First-principles data

We ran DFT-PBEsol on a Bi-on-Sb substitution (Bi_Sb) in NiAs-type CoSb in P63/mmc (1 in every 16 substituted) and found that its density of states within about 0.4 eV of the Fermi level is 0.723 states/eV per atom.
We ran EV93 on Ta3O7F in Cmmm and found that its calculated smallest direct gap is 3.252 eV.
When a neutral In vacancy (site 2 of 5) in In5Al3P7As in R3m (64-atom cell) is calculated with r2SCAN+D3(BJ)-ATM (remark: doubtful: the moment doesn't fit the electron count, so bands are partly filled on this k-mesh), the net spin moment of the cell is 1.16 μB and the largest spin moment on one atom is 0.471 μB.
We ran DFT-HSE06 on YbPd2 in Fd-3m and found that its density of states within about 0.4 eV of the Fermi level is 0.327 states/eV per atom.
We ran DFT-HSE06 on CuSiF6 in P-1 and found that its calculated widest gap near the Fermi level is 4.799 eV, its calculated gap between filled and empty levels is 4.799 eV and its largest spin moment on one atom is 0.876 μB.
When Cd substituting for Mg (site 1 of 4) in Mg9In2Sn in P4/mmm (1 in 36) is calculated with DFT-HSE06, the density of states within about 0.4 eV of the Fermi level is 0.353 states/eV per atom.
We ran MACE-MPA-0 (machine-learned potential) on Ca3Ag2Zn in P4/mmm (remark: without LO-TO splitting) and found that its highest zone-center phonon frequency is 152 cm⁻¹.
When a Te-on-P substitution (Te_P) (site 3 of 3) in In5GaP3As3 in Pmm2 (1 in every 6 substituted) is calculated with DFT-HSE06, the calculated widest gap near the Fermi level is 0.586 eV and the calculated gap between filled and empty levels is 0.000 eV.